Calculated properties

r²SCAN run on amorphous Si75Zn14Mg11 oxide (remark: a learned potential made the glass) finished: ε(0) = 5.32
r²SCAN run on glassy B2O3/Al2O3/P2O5-doped SiO2 (14.6 mol% B2O3, 4.3 mol% Al2O3 and 3 mol% P2O5) (remark: a learned potential made the glass) finished: ε(0) = 3.87
r²SCAN run on glassy Al2O3-B2O3-BaO-SiO2 (25.2 mol% BaO, 17.3 mol% B2O3 and 17.3 mol% SiO2, balance Al2O3) (remark: a learned potential made the glass) finished: ε(0) = 7.90
r²SCAN run on glassy Hf0.92Al0.08OxNy (N/(N+O) = 0.27) (remark: a learned potential made the glass) finished: ε(0) = 22.2
r²SCAN run on glassy HfO2-Ta2O5-SiO2-Al2O3 (12.9 mol% SiO2, 11.8 mol% Ta2O5 and 5.9 mol% Al2O3, balance HfO2) (remark: a learned potential made the glass) finished: ε(0) = 16.6
r²SCAN run on glassy Ta2O5-Y2O3-SiO2 (31.9 mol% SiO2 and 18.5 mol% Y2O3, balance Ta2O5) (remark: a learned potential made the glass) finished: ε(0) = 12.6
r²SCAN run on glassy Hf0.77Al0.23OxNy (N/(N+O) = 0.05) (remark: a learned potential made the glass) finished: ε(0) = 17.2
r²SCAN run on glassy In0.69Ga0.21Al0.1O1.5 (remark: a learned potential made the glass) finished: ε(0) = 14.8